Simulation summary

compound; case; functional; remark; binding energy to the surface (negative if bound) [eV]; adsorption energy relative to that on the clean surface (positive = destabilized) [eV]
RuOF4 adsorbed on Ru(0001) precovered with 11.8 Si per nm²; 1.02 nm² cell; r²SCAN+rVV10//rev-vdW-DF2; "the same calculation in rev-vdW-DF2 missed its lab check on clean surfaces; the surface itself rearranges; an adsorbed state may be short-lived; it may split as it lands; the layer has a lower arrangement that the search missed"; -8.27; -2.86